First-principles data

When a sheet of HfVS2Se2 (Cm) (2 layers) is calculated with HSE06+D3(BJ), the magnetization M is 0.2 μB per atom.

We ran DFT-PBEsol on the (110) surface of La3GaO (P4/mmm) (10.7 Å film) and found that its work function φ is 2.8 eV.

We ran r²SCAN+rVV10+SOC on neutral antisite Ge on the Pb sublattice in PbGe2Br6 (R-3m) (supercell of 36 atoms) (remark: doubtful: the cells may differ in a second way, such as a distortion that only some of them made, so their differences needn't come from the stated change) and found that its theoretical width of the largest electronic gap close to EF is 2.350 eV and its theoretical E_gap (HOMO-LUMO) is 2.350 eV.

We ran HSEsol on ZnMg2Te3 (010) (Cc) (thickness t = 20.1 Å) and found that its theoretical lowest direct bandgap is 2.876 eV.

When a Mg-for-Zr substitution in 1T-ZrTe2 (P-3m1) (substitution level 1/9) is calculated with r²SCAN+rVV10 (remark: doubtful), the N(E) within ~0.4 eV of EF is 0.263 states/eV per atom.

We ran TM on Pd9MnCa2 (P4/mmm) and found that its N(E) within ~0.4 eV of EF is 0.814 states/eV per atom, its spin polarization P close to the Fermi level is -4.05 % and its max. atomic spin moment ms is 3.943 Bohr magnetons.

When Mn3B2 (P4/mbm) is calculated with PET-OMat-S (machine-learned potential), the bulk modulus B0 is 227 GPa.

We ran DFT (LDA) on a neutral native N interstitial in Sc8CN3S3 (R-3m) (30-atom supercell, elemental reference states) (remark: doubtful: it includes the strain energy of another functional's geometry) and found that its energy of formation is -3.8 eV.

When a neutral Se vacancy (next to 2 Hf and 1 Te) in HfTeSe4 (C2/m) (36-atom cell) is calculated with DFT-PBEsol, the theoretical width of the largest electronic gap close to EF is 0.687 eV and the theoretical E_gap (HOMO-LUMO) is 0.687 eV.

We ran DFT-PBEsol on a Pt-for-Si substitution in thortveitite-type Y2Si2O7 (substitution level 1/6) and found that its substitutional energy is 10.2 eV.

When neutral antisite Te on the Zn sublattice (site 2 of 3) in Zn3Cd4S5Te2 (R3m) (42-atom supercell, elemental reference states) is calculated with GAM (remark: doubtful: it includes the strain energy of another functional's geometry), the energy of formation is 2.9 eV.

When Ge substituting for Sb (8-fold site) in BaCaZnSb2 (Cmc21) (1 in 12) is calculated with DFT-HSE06 (remark: doubtful: the k-mesh, or the interpolation on it, may be too coarse), the theoretical width of the largest electronic gap close to EF is 0.326 eV.

When a neutral missing Cd atom (site 5 of 8) in ordered CdS0.375Se0.625 (P3m1) (48-atom supercell, elemental reference states) is calculated with r²SCAN+D3(BJ)-ATM (remark: doubtful: it includes the strain energy of another functional's geometry), the energy of formation is 4.1 eV.

We ran DFT-HSE06 on ordered ZnSe0.4Te0.6 (100) (Imm2) (thickness t = 6.3 Å) and found that its theoretical Eg is 2.7 eV.

We ran DFT-r2SCAN on GaTaSc (100) (P4/nmm) (thickness t = 9.7 Å) and found that its work function φ is 3.6 eV.

We ran DFT-PBEsol on a Mg-for-Ti substitution in Ir7Ti4Si6 (Im-3m) (substitution level 1/8) and found that its N(E) within ~0.4 eV of EF is 0.380 states/eV per atom.